Computed values

With r²SCAN, we obtain for NiIn10S10 (space group Pbam, orthorhombic) a mean Bader atomic volume of nickel of 16.8 Å³, a mean Bader atomic volume of indium of 20.6 Å³ and a mean Bader atomic volume of sulfur of 27.6 Å³.
With r²SCAN+rVV10, we obtain for C19H10BrCl3O (space group P-1, triclinic) an average partial charge on carbon by Bader partitioning of 0.06 e, an average partial charge on hydrogen by Bader partitioning of 0.08 e, an average partial charge on oxygen by Bader partitioning of -1.18 e, an average partial charge on bromine by Bader partitioning of -0.07 e and an average partial charge on chlorine by Bader partitioning of -0.20 e.
Calculations on Y4Mg5Co2 (space group P2/m) with r²SCAN yield a formation energy of -0.1 eV atom⁻¹.
Calculations on RaAmF5 (space group C2/c) with r²SCAN yield an E_coh of 5.23 eV atom⁻¹, a mass density of 7.95 g/cm³ and a DFT+SOC formation energy of -4.080 eV atom⁻¹.
With r²SCAN, we obtain for CuSbOTe (space group Pbcm, orthorhombic) a formation energy of -0.5 eV atom⁻¹.
Calculations on K3PbMn2F9 (space group P-3m1) with r²SCAN+U yield a computed direct gap E_g^dir of 3.71 eV and a computed SOC-corrected band gap of 3.28 eV.
With r²SCAN, we obtain for Hf8C4ON3 (space group R-3m) a CIE L* of 78, a color coordinate a* of 2, a CIELAB yellow-blue coordinate b* of 43 and a C* (CIELAB color) of 43.
Calculations on Mg4RhPtIn2 (space group P-6m2) with r²SCAN yield a ρλ product along the least favorable axis of 17.5 ×10⁻¹⁶ Ω m².
Calculations on Li2MgPd4Al (space group R-3m, rhombohedral) with r²SCAN yield a palladium 4d density of states at the Fermi energy per eV per palladium atom of 0.21 and an aluminum 3p density of states at the Fermi energy per eV per aluminum atom of 0.58.
Calculations on MgFeCr4O8 (space group Cm) with r²SCAN+U yield an electron effective mass m* of 0.98 m_e.
With r²SCAN, we obtain for MgZnGa6 (space group P4/mmm, tetragonal) an imaginary dielectric function ε_2 (interband only) at 3 eV of 14 and an imaginary dielectric function ε_2 (interband only) at 5 eV of 3.1.
Calculations on C14H10O2N4 (space group P-1, triclinic) with r²SCAN+rVV10 yield an electron occupation of the 2p subshell per nitrogen atom of 3.6 and a nitrogen 2p band centre (filled states only, valence band top at zero) of -3.81 eV.
Calculations on Hf4As3P (space group P-3m1) with r²SCAN yield an elastic constant C11 of 206 GPa, an elastic constant C12 of 94.8 GPa, an elastic constant C13 of 105 GPa, an elastic constant C33 of 240 GPa, an elastic constant C44 of 127 GPa and an elastic constant C14 of -3.3 GPa.
Calculations on Cs3Y2I9 (space group P6_3/mmc, hexagonal) with r²SCAN+rVV10 yield a formation energy of -1.7 eV atom⁻¹.
With r²SCAN+rVV10, we obtain for LiBC2O4F2·2H2O (space group P2_1/c, monoclinic) a mean Bader atomic volume of lithium of 2.9 Å³, a mean Bader atomic volume of hydrogen of 2.0 Å³, a mean Bader atomic volume of boron of 1.1 Å³, a mean Bader atomic volume of carbon of 4.7 Å³, a mean Bader atomic volume of oxygen of 15.9 Å³ and a mean Bader atomic volume of fluorine of 16.2 Å³.
With r²SCAN+rVV10, we obtain for MnTi2Te6 (space group P-3m1, trigonal) an electron occupation of the 5p subshell per tellurium atom of 4.4 and a centroid of the occupied Te 5p PDOS (E_F = 0) of -2.92 eV.
Calculations on TaW2Mo (space group F-43m, cubic) with r²SCAN yield an unscreened Drude ħω_p of 7.07 eV, a lowest plasmon energy ħω_pl of 15.36 eV, a −ε_1/ε_2 at 633 nm of 0.17, a solar-weighted absorptance of an optically thick sample of 36 %, a T_vis of a 10 nm film of 21 % and an average interband ε₂ between 800 and 2500 nm of 35.
With r²SCAN, we obtain for CuAu5Si (space group P4/mmm, tetragonal) a reflectance at 450 nm of 53 %, a reflectance at 550 nm of 72 %, a reflectance at 633 nm of 79 % and a reflectance at 650 nm of 79 %.
With r²SCAN+U, we obtain for Li2AgCrF8 (space group Cmmm, orthorhombic) a formation energy of -2.5 eV atom⁻¹.
Calculations on Ca3Ga4Ge4 (space group C2/m) with r²SCAN yield a reflectance at 450 nm of 53 %, a reflectance at 550 nm of 50 %, a reflectance at 633 nm of 51 % and a reflectance at 650 nm of 51 %.
With r²SCAN, we obtain for Li2GaAlSi2O8·2H2O (space group P2_1, monoclinic) an effective electron mass in the b direction of 0.52 m_e, an electron effective mass along [10−1] of 0.54 m_e and an effective mass of electrons at an angle of 16° to [101] of 0.55 m_e.
Calculations on AgBrCl2 (space group R-3m) with r²SCAN+SOC yield a spin splitting ΔE_VB of 0.00 meV, a linear-in-k valence-band spin-splitting parameter of 0.00 eV Å, a conduction-electron spin splitting of 0.00 meV and a CB spin-splitting coefficient α of 0.00 eV Å.
Calculations on Sc6SnP2S3 (space group C2/m, monoclinic) with r²SCAN yield an electron occupation of the 3p subshell per phosphorus atom of 4.1, a centroid of the occupied P 3p PDOS (E_F = 0) of -3.49 eV, an electron occupation of the 3p subshell per sulfur atom of 4.8 and a centroid of the occupied S 3p PDOS (E_F = 0) of -5.16 eV.
Calculations on Hf3TaNi12 (space group P4/mmm, tetragonal) with r²SCAN yield a NN Ni–Ni separation of 2.56 Å, a Ta–Ni nearest-neighbor distance of 2.56 Å and a Hf–Ni nearest-neighbor distance of 2.61 Å.